At the DFT (LDA) level, W2S3Se in Cm (+2.4% biaxial strain in the (100) plane) shows a computed minimum vertical band gap of 1.445 eV.
At the DFT (PBEsol) level, chalcopyrite silver gallium selenide shows a median optical transition energy E<sub>med</sub> of 3.761 eV.
At the B3PW91 level, ordered HfSn<sub>0.5</sub>Ge<sub>0.5</sub>O<sub>4</sub> in I-4m2 (strained +2.25% in shear between [110] and [001]) shows a computed minimum vertical band gap of 5.311 eV.
At the DFT (r2SCAN) level, Li<sub>2</sub>GaMnSe<sub>4</sub> in P2/m shows a mass density of 4.941 g cm⁻³, a nearest-neighbor distance averaged over all atoms of 2.631 Å, a lattice parameter a of 6.445 Å, a b-axis length of 3.726 Å, a c-axis length of 6.713 Å and an angle β between the conventional lattice vectors a and c of 108.6 degrees.
At the MACE-MPA-0 (machine-learned potential) level, Ga<sub>2</sub>AlAs<sub>3</sub> in Cmc2<sub>1</sub> (33% unlike-species pairs, Cmc21 ordering) shows an E<sub>f</sub> of -0.4 eV atom⁻¹.
According to PBEsol+DMFT, CrCo7 in P-6m2 has a max. long-lived d moment (PM state) of 0.601 Bohr magnetons, a maximum instantaneous local moment of a d shell of 2.101 Bohr magnetons and a quasiparticle mass enhancement 1/Z of 1.748.
At the revTPSS level, Zr<sub>3</sub>TaSn<sub>2</sub> in P-3m1 (remark: doubtful: it includes the strain energy of another functional's geometry) shows an E<sub>f</sub> of -0.4 eV atom⁻¹.
At the optB88-vdW level, Ti<sub>2</sub>Cu<sub>3</sub>Ni in Cmmm shows a D(E) averaged from about 0.2 eV below to about 0.2 eV above E<sub>F</sub> of 1.163 states/eV per atom.
At the DFT (PBEsol) level, Cd4STe3 in P3m1 shows a K<sub>0</sub> of 44 GPa.
At the hybrid DFT (HSE06) level, Mn6S4SeTe in Cm (+1% uniaxial strain along [001]) (remark: not the ground state) shows a longest Se–X distance (X = first-shell neighbor) of 2.595 Å and an average Poisson strain of -0.356 %.
At the HSE06+D3(BJ) level, AsS<sub>2</sub> in P-3m1 shows a computed electronic band gap of 0.0 eV.
According to HISS, Co<sub>2</sub>InAg<sub>3</sub>Ru<sub>4</sub> in Amm2 has a magnetic moment of 1.2 μB/atom.
At the r2SCAN+SOC level, Sr2LiAuP2 in Pmm2 (remark: doubtful: it includes the strain energy of another functional's geometry) shows an E<sub>f</sub> of -1.1 eV atom⁻¹.
According to DFT (r2SCAN), Rb<sub>2</sub>GeClBr<sub>5</sub> in I4mm has an E<sub>f</sub> of -1.4 eV atom⁻¹.
At the DFT (r2SCAN) level, VSiP in P4/nmm (with the lattice vectors of TaSiP) shows an elastic modulus C<sub>33</sub> of 225.9 GPa, an elastic modulus C<sub>44</sub> of 57.60 GPa, a ν<sub>VRH</sub> of 0.151, a longitudinal acoustic velocity (polycrystalline average) of 7.101 km/s, a polycrystalline transverse sound velocity of 4.551 km/s and a Debye temperature from elastic constants of 602.2 K.
According to revTPSS, ScCuAlSn in Pmmm (remark: doubtful: it includes the strain energy of another functional's geometry) has an E<sub>f</sub> of -0.4 eV atom⁻¹.